Task: estimate the ωB97M-V/SMD//B3LYP-D4 result for the intermediate in the aqueous oxidation of the In-N bond of In(OH)2(H2O)-NH2 (a cluster model of InN) by H2O2 (3 further explicit waters, etchant at 1 mol/L, multistep oxidation; at this point: with the bond whole and a new group other than water on the metal).
Answer: In-N Wiberg bond order (bond to the leaving group) 0.34, IAO net charge q(In) of the central atom 1.54 e and q_IAO(leaving N) -0.81 e